Computed values

At the AM05 level, Zn2Ge2Sb3P (C2, No. 5) (remark: doubtful: it includes the strain energy of another functional's geometry) shows an energy of mixing from ZnGeP2 and ZnGeSb2 in the I-42d structure of 23.89 meV/atom.